DFT results

1. triclinic Fe$_2$OsCl$_8$ (space group P$\bar{1}$): r2SCAN+U+rVV10 shifted to the HSE06 gap refractive index at 589 nm in a direction 33° from the a axis 1.96, refractive index at 589 nm for light polarized at 3° to b 2.08, refractive index at 44° from [001] at a wavelength of 589 nm 2.24
2. mixed-valence perovskite AuBr3Cs: r2SCAN+rVV10 shifted to the HSE06 gap index of refraction n for 589 nm light 1.55
3. triclinic BaLa$_3$Ti$_4$O$_{12}$ (space group P1): r2SCAN+U shifted to the HSE06 gap refractive index at 589 nm in a direction 44° from the a axis 1.54, refractive index at 589 nm for light polarized at 44° to b 2.32
4. RbK2CrF8 (space group #10): r2SCAN+U shifted to the HSE06 gap refractive index n for 589 nm light polarised almost normal to the a–b plane 1.47, refractive index at 589 nm for light polarized along b 1.50, refractive index at 589 nm in a direction 7° from the a axis 1.64
5. triclinic Mn(CO$_3$)(O$_2$) (space group P1): r2SCAN+U+rVV10 shifted to the HSE06 gap refractive index at 589 nm in a direction 22° from the a axis 1.76, refractive index at 589 nm for light polarized at 49° to b 1.88, refractive index at 35° from [001] at a wavelength of 589 nm 2.59
6. La2ZnIrO6 (space group #148): r2SCAN shifted to the HSE06 gap index of refraction n for 589 nm light 1.18
7. triclinic VSe$_2$F$_5$ (space group P$\bar{1}$): r2SCAN+U+rVV10 shifted to the HSE06 gap index of refraction n for 589 nm light 1.47
8. Rb3Ag2SrF9 (space group C2/m): r2SCAN shifted to the HSE06 gap index of refraction n for 589 nm light 0.78
9. triclinic K$_2$BrCl$_8$ (space group P$\bar{1}$): r2SCAN+rVV10 shifted to the HSE06 gap index of refraction n for 589 nm light 1.53
10. monoclinic Ag$_3$IO$_6$ (space group C2/m): r2SCAN shifted to the HSE06 gap index of refraction n for 589 nm light 1.61
11. orthorhombic Cr$_2$SeSCl$_2$ (space group Pmm2): r2SCAN+rVV10 shifted to the HSE06 gap index of refraction n for 589 nm light 2.63
12. Cu2C2N3H2Br2 (space group C2/c): r2SCAN shifted to the HSE06 gap index of refraction n for 589 nm light 1.27
13. InCrF3 (space group P-1): r2SCAN+U+rVV10 shifted to the HSE06 gap index of refraction n for 589 nm light 4.56, Δn at 589 nm 7.080
14. triclinic AgCuCl$_6$ (space group P$\bar{1}$): r2SCAN+rVV10 shifted to the HSE06 gap index of refraction n for 589 nm light 1.41
15. PdPaBr6 (space group C2/m): r2SCAN+rVV10 shifted to the HSE06 gap index of refraction n for 589 nm light 2.10
16. rhombohedral NiTi$_3$V$_2$(PO$_4$)$_6$ (space group R3): r2SCAN+U shifted to the HSE06 gap index of refraction n for 589 nm light 1.49, absorption coefficient at 589 nm from direct transitions 6.6 per μm